Formula, System, Functional, Remark, Result
non-crystalline In–Ga–Zn oxide with [In]:[Ga]:[Zn] = 4:2:3, "Zn atom (bonded to 4 O at 1.89 to 2.04 Å), pristine structure from quench run 1", r2SCAN with semicore states, such values missed their lab check; a learned potential made the glass, electric quadrupole interaction constant C_Q(⁶⁷Zn) 19.4 MHz
non-crystalline In–Ga–Zn oxide with [In]:[Ga]:[Zn] = 2:1:3, "O atom (bonded to 1 Ga and 2 Zn; 3.12 Å from the defect) at an O vacancy holding one H (charge +1; as H on metal; the missing O was bonded to 1 In, 1 Ga and 2 Zn; nearest metals Ga at 1.8 Å, Zn at 2.0 Å, Zn at 2.4 Å, In at 2.6 Å and Zn at 3.5 Å)", r²SCAN, "not checked against measurements; a learned potential made the glass; without the cell's charged background, about 0.2 eV higher per unit of positive charge; with the core hole its sign may differ", initial-state contribution to the O 1s binding energy shift from the average over O atoms in the defect-free film 0.42 eV; initial-state O 1s core-level shift (CLS) from the same atom's binding energy in the pristine structure 0.05 eV
TiO₂ (rutile), "(100) film strained 25% of the way to the lattice of IrO2, space group P42/mnm, the ideal rutile cell's axes", r2SCAN+rVV10, not checked against measurements; its symmetry isn't settled, lattice constant a 4.557 angstrom; lattice parameter b 4.556 angstrom; c-axis lattice constant 3.003 angstrom; volume per f.u. 31.18 Å3
the aqueous equilibrium [Ga(H2O)6]³⁺ + C3H5O3⁻ ⇌ [Ga(C3H5O3)(H2O)4]²⁺ + 2 H2O, "ligand, in any protonation state: L-lactate", LC-ωPBE-D3(BJ)/SMD//B3LYP-D4 with no outer waters, the same calculation in ωB97M-V/SMD missed its lab check; the method's mean absolute error on like measurements is 8.8 log units, decadic logarithm of the complexation constant at 25 °C 13.5